YbCoIn5 (space group P4/mmm), neutral Co interstitial, 28-atom cell
functional: DFT-PBEsol
remark: doubtful: the average over energy may be far from the value at the Fermi level itself, and can even change the other way
DOS within ~0.4 eV of EF: 1.345 states/eV per atom

KFeSSe (space group P2, no. 3)
functional: SCAN+rVV10
maximum site-projected spin moment: 3.366 μ_B